{"formula": "Cd2GeP4Sn", "sg": "I-4, no. 82", "xc": "a photovoltaic cell's simulation (drift-diffusion, with HSE06's gap and AMSET on r²SCAN's bands)", "optical-to-electrical conversion efficiency under 450 nm laser irradiation [%]": 34.0, "J–V curve fill factor at a laser wavelength of 450 nm [%]": 84, "Jsc/Pin (450 nm laser) [mA/W]": 363, "open-circuit voltage (VOC) at a laser wavelength of 450 nm [V]": 1.11}